DFT results

We ran PBEsol on r2SCAN geometries on vacancy-mediated migration of Au in TiSi2 (titanium disilicide) (Fddd) (on Si's site, paired with a vacancy of Si, axes a < b < c) (remark: not checked against measurements; activation energies built on it missed their lab check) and found that its in-plane migration barrier, (001) plane is 1.31 eV, its upper-bound activation energy for migration in three dimensions is 1.34 eV and its highest saddle-point energy for solute jumps, relative to the most stable solute–vacancy pair is 1.06 eV.
When O migration by the interstitial mechanism in Rh (Fm-3m) (path: the lowest for long-range travel) is calculated with RPBE, the activation barrier for hopping is 1.35 eV.
We ran DFT-PBEsol on N hopping between interstitial positions in Ni (nickel) (path: the lowest for long-range travel) and found that its activation barrier for hopping is 1.47 eV.
We ran DFT-r2SCAN on Re migration by the vacancy mechanism in hcp Ru (P63/mmc) (path: the lowest for long-range travel, on Ru's site, paired with a vacancy of Ru) and found that its activation barrier for hopping is 2.41 eV.
When Ni hopping between interstitial positions in WC (tungsten carbide) (P-6m2) is calculated with PBEsol on r2SCAN geometries (remark: not checked against measurements), the in-plane migration barrier, (001) plane is 3.66 eV, the upper-bound activation energy for migration in three dimensions is 5.64 eV and the dissolution energy of Ni at the rate-limiting saddle point (reference: bulk nickel) is 9.05 eV.
We ran DFT-PBEsol on the Al adatom on Al-terminated D513 Ni2Al3(10-10) (ideal cut, lowest-energy termination) (remark: the same calculation in r2SCAN missed its lab check on pure metals' adatoms) and found that its barrier height for migration along the [010] direction is 0.57 eV, its migration barrier along [010] relative to the lowest metastable state on the path is 0.51 eV and its migration energy E_m for motion across [010] is 0.58 eV.
We ran DFT-PBEsol on the Si vacancy on Si-terminated ThSi2-type LaSi2(112) (ideal cut, lowest-energy termination) (remark: the same calculation in r2SCAN missed its lab check on pure metals' adatoms; a lower path may exist; this ideal face wouldn't be stable in equilibrium) and found that its barrier height for migration along the [-110] direction is 3.50 eV and its diffusion activation energy Q = E_f + E_m along [-110], stoichiometric crystal at 300 °C is 4.52 eV.
When a Si vacancy defect (Vac_Si) in NiSi (nickel monosilicide) (Pnma) is calculated with RPBE (remark: the same calculation in r2SCAN missed its lab check on diffusion in compounds), the a-axis diffusion barrier is 1.43 eV, the E_a for diffusion ∥ a, including the formation energy, stoichiometric material at 300 °C is 2.69 eV, the migration barrier along b is 0.89 eV, the activation energy for diffusion along b (formation + migration), stoichiometric crystal at 300 °C is 2.16 eV, the activation energy for migration along [001] is 1.43 eV and the Q∥c (formation plus migration), stoichiometric crystal at 300 °C is 2.69 eV.